## (101) surface of α-cristobalite SiO2 with 4.9 Q³ silanols/nm², gain peak (mostly the O-H stretch of hydrogen-bonded OH bonded to Si; the lower in wavenumber of 2 such) in the infrared difference spectrum (after less before, reacting groups only, field normal to the surface, 20 cm-1 line width) of the step Ge-O-H* + Hf(NMe2)4 → Ge-O-Hf(NMe2)3* + HNMe2 (earlier: GeCl4 binds at O-H and loses Cl as HCl, then H2O replaces the grafted group's Cl with OH, releasing HCl (three times)), cell area 1.6 nm²
r²SCAN+rVV10 results
remark: such values missed their lab check in r2SCAN+rVV10; the product may have lower forms
harmonic vibrational frequency: 3168 1/cm